First-principles data

ωB97M-V//ωB97X-D3(BJ) run on gaseous Sc(iPr)Cl2, name: dichloro(isopropyl)scandium finished: Sc 3d character of the added electron's orbital after structural rearrangement of the anion = 58 %, Sc 4s character of the added electron's orbital after structural rearrangement of the anion = 26 %, added-electron MO fraction not in occupied free-atom subshells, rearranged anion = 15 %, spatial extent (rms radius) of the excess-electron orbital in the anion at its rearranged geometry = 1.7 angstrom